{"compound": "LiEu₂Si₃", "space_group": "No. 12", "method": "PBE+U", "total magnetic moment per atom [Bohr magnetons per atom]": 2.37}